Platinum incorporated on the iron sublattice in CaMnFeSi2 (space group I-4m2, #119) (substituted fraction x = 1/5) was studied in PBEsol, where its mean density of states in a window of roughly ±0.4 eV centred on EF equals 0.597 states/eV per atom, its spin polarization around the Fermi energy equals -25.81 %, its total magnetization of the cell equals 12.87 μ_B and its highest spin magnetic moment among all atomic sites equals 2.066 μ_B.
Within PBEsol, Zr substituting for Ca (6-fold site) in Ca3Zn (space group Cmcm) (1 in 18) is found to have a mean density of states in a window of roughly ±0.4 eV centred on EF of 1.099 states/eV per atom.